Calculated properties

We ran DFT-LDA on 3R-MoSe₂ (-1% isotropic strain within the (0001) plane) and found that its strain energy Es is 3.065 meV per atom and its average in-plane normal stress (+ tensile, − compressive) is -2.386 GPa.
We ran DFT (PBEsol) on pyrochlore Lu2Ti2O7 (Fd-3m) (remark: without LO-TO splitting) and found that its highest-frequency Γ mode without LO–TO splitting is 784 cm⁻¹.
When rhombohedral EuPbTe₂ (R3̄m) is calculated with PET-OMat-S (machine-learned potential), the atomic volume is 35.8 Å³ per atom.
We ran PBEsol+D3(BJ) on rhombohedral MgInAlO₄ (R3m) and found that its hole effective mass mh* harmonically averaged over directions is 2.566 m0.
We ran r2SCAN+rVV10 on orthorhombic GaAlNAs (Pmm2) (+0.75% isotropic strain within the (001) plane) and found that its average DOS within approximately ±0.2 eV of the Fermi level is 0.119 states/eV per atom.
We ran DFT (PBEsol) on Fe4Co3Ni (Cmmm) (-1.5% biaxial strain in the (001) plane) and found that its total magnetic moment per atom is 2.07 Bohr magnetons per atom.
We ran DFT (PBEsol) on hexagonal WReS₂Te₂ (P6̄m2) (remark: doubtful: it includes the strain energy of another functional's geometry) and found that its E_form is -0.31 eV per atom.
When monoclinic Si₈C₇Ge (Pm) (+1.5% strain applied along the [010] axis) is calculated with PBE+D3, the average DOS within approximately ±0.4 eV of the Fermi level is 0.068 states/eV per atom.